* VMoP2 (Pmc21), 2 + 2 superlattice: HSE06 computed bandgap energy 0.00 eV
* Hf3TiC2N2 (Pmm2): r2SCAN+rVV10 computed bandgap energy 0.00 eV
* Sr₂Sc₂O₅ (C2/m, no. 12): B1WC computed bandgap energy 5.06 eV
* ScZrRhCu (F4̄3m, no. 216), +0.75% isotropic strain within the (001) plane: HSE06 computed bandgap energy 0.00 eV
* MgHf₂Ir₃ (P4/mmm, no. 123), using the MgNb₂Ir₃ cell parameters: HSE06 computed bandgap energy 0.00 eV
* rhombohedral graphite (C) (R-3m), -2.4% biaxial strain in the (0001) plane: r2SCAN+rVV10 computed bandgap energy 0.00 eV; vs observed: unstrained C (adamantine): band gap 5.6 eV (300 K)
* TiAg₂ (P4/nmm, no. 129): AM05 computed bandgap energy 0.00 eV
* Ti3Zn2Sn (P4/mmm), on the lattice of Ti3Zn2Ga: HSE06 computed bandgap energy 0.00 eV